Ni3Sn4 in C2/m, Ni3Sn4-type structure, axes b < c < a, β = 105°, in shear on (001) along [010], other stresses relaxed by RPBE (remark: the same calculation in r2SCAN missed its lab check) => ideal shear strength (first peak of the true stress) 7.29 GPa